First-principles data

lutetium yttrium oxide (LuYO4), (010)-oriented slab, around 7 Å in thickness, indices relative to the ordered structure's axes, outermost Lu exchanged for La
functional: hybrid DFT (HSE06)
theoretical bandgap energy: 4.0 eV